Simulation summary

Pd13B2 [P-1, #2], (01-1) slab
functional: DFT (r2SCAN)
workfunction: 4.55 eV

YPt2Sn [P63/mmc], (11-20) surface
functional: DFT (r2SCAN)
workfunction: 4.10 eV

Tm2SnTe [I41/amd, #141], (001) slab
functional: DFT (r2SCAN)
workfunction: 4.00 eV

Ba3Zn2Al [C2/c, #15], (130) slab
functional: DFT (r2SCAN)
workfunction: 2.01 eV

MgZr8 [I4/mmm, #139], (301) slab
functional: DFT (r2SCAN)
workfunction: 4.13 eV

PdAu6 [R-3m, #166], (11-23) slab
functional: DFT-PBEsol
workfunction: 5.14 eV

Zr3Si [P42/n, #86], (100) slab
functional: DFT-PBEsol
workfunction: 3.58 eV

Pd3Pt2Sb [Cmmm, #65], (010) slab
functional: DFT (r2SCAN)
workfunction: 4.55 eV

Co3Ga [P63/mmc, #194], (0001) slab
functional: DFT (r2SCAN)
workfunction: 4.88 eV

Ca2Cu3Ge5 [Ibam, #72], (101) slab
functional: DFT (r2SCAN)
workfunction: 4.01 eV

Mn11Ge8 [Pnma, #62], (100) slab
functional: DFT (r2SCAN)
workfunction: 4.61 eV

Nb3Bi [Pm-3n, #223], (310) slab
functional: DFT (r2SCAN)
workfunction: 3.84 eV

Ti5Si3C [P63/mcm, #193], (10-12) slab
functional: DFT (r2SCAN)
workfunction: 4.05 eV

Rh3Te8 [R-3, #148], (11-20) slab
functional: r2SCAN+rVV10
workfunction: 4.93 eV

Nb2Cr2C3 [C2/m, #12], (101) slab, no spin
functional: DFT-PBEsol
workfunction: 3.91 eV

Al8Ge [I4/mmm], (301) surface
functional: DFT (r2SCAN)
workfunction: 4.14 eV

BaTl8 [I4/mmm, #139], (111) slab
functional: r2SCAN+rVV10
workfunction: 3.44 eV

orthorhombic SrNbO3, (121) slab
functional: r2SCAN+rVV10
workfunction: 2.73 eV

Y3ZrO [Pm-3m, #221], (110) slab
functional: r2SCAN+rVV10
workfunction: 3.11 eV

YRh3P2 [C2/m, #12], (001) slab
functional: DFT (r2SCAN)
workfunction: 3.62 eV

LaPtSi2 [Cmcm, #63], (150) slab
functional: DFT (r2SCAN)
workfunction: 3.83 eV

Fe4Al3Ge [P4/mmm], (001) surface
functional: DFT (r2SCAN)
workfunction: 5.03 eV

Ta7Mo5 [Cmmm, #65], (061) slab
functional: DFT (r2SCAN)
workfunction: 4.69 eV

GdRh2 [Fd-3m, #227], (110) slab
functional: DFT (r2SCAN)
workfunction: 3.89 eV